Calculated properties

CdZn₅Te₆ (R3, No. 146), neutral Va_Te defect (site 1 of 4), 24-atom supercell
functional: HSE06
average nearest-neighbor outward relaxation at the defect site: -0.103 Å
displacement d_max of the most displaced host atom: 1.333 Å

Mg4IrRh3 (R-3m), neutral Ir vacancy, 32-atom cell
functional: r²SCAN
average nearest-neighbor outward relaxation at the defect site: -0.012 Å
displacement d_max of the most displaced host atom: 0.034 Å

Pt9CuZn2 (P4/mmm), neutral Cu-on-Pt antisite (site 1 of 4), 48-atom cell
functional: r²SCAN
average nearest-neighbor outward relaxation at the defect site: -0.029 Å
displacement d_max of the most displaced host atom: 0.040 Å

Nb₃W₅ (Im3̄m, No. 229), neutral Va_W defect (next to 6 Nb and 2 W), 32-atom supercell
functional: r²SCAN
average nearest-neighbor outward relaxation at the defect site: -0.056 Å
displacement d_max of the most displaced host atom: 0.071 Å